Simulation summary

C4H7KO6 (space group Cc); HSE06; computed smallest direct band-gap energy E_g,dir 6.45 eV; computed fundamental gap including spin–orbit effects 6.36 eV
Li2TlYBr6 (space group R3); r²SCAN+rVV10; computed smallest direct band-gap energy E_g,dir 4.10 eV; computed fundamental gap including spin–orbit effects 3.75 eV
BiO(NO3) (space group Pcca); HSE06; computed smallest direct band-gap energy E_g,dir 4.13 eV; computed fundamental gap including spin–orbit effects 3.43 eV; computed smallest same-k valence-to-conduction gap with SOC 3.45 eV
KBa3IrO6 (space group R-3c); r2SCAN; computed smallest direct band-gap energy E_g,dir 0.42 eV; computed fundamental gap including spin–orbit effects 0.28 eV
6H-Ba3ZnSb2O9; HSE06; computed smallest direct band-gap energy E_g,dir 4.13 eV; computed fundamental gap including spin–orbit effects 4.13 eV; computed smallest same-k valence-to-conduction gap with SOC 4.13 eV
Li2NbCl6 (space group Pnnm); r2SCAN; computed smallest direct band-gap energy E_g,dir 0.56 eV
CuMnBr3 (space group P21/m); HSE06; computed smallest direct band-gap energy E_g,dir 3.30 eV
BaCaB2O5 (space group P21/c); HSE06; computed smallest direct band-gap energy E_g,dir 6.27 eV; computed fundamental gap including spin–orbit effects 6.27 eV
ZnInGaS4 (space group I-4); HSE06; computed smallest direct band-gap energy E_g,dir 3.05 eV; computed fundamental gap including spin–orbit effects 3.03 eV
Rb2Ag(BF4)F2 (space group P1); HSE06; computed smallest direct band-gap energy E_g,dir 5.21 eV; computed fundamental gap including spin–orbit effects 4.98 eV
CdGaAlTe4 (space group I-4); r²SCAN+rVV10; computed smallest direct band-gap energy E_g,dir 1.74 eV; computed fundamental gap including spin–orbit effects 1.29 eV
Tl2TiO3 (space group Pnma); HSE06; computed smallest direct band-gap energy E_g,dir 2.86 eV; computed fundamental gap including spin–orbit effects 2.72 eV; computed smallest same-k valence-to-conduction gap with SOC 2.76 eV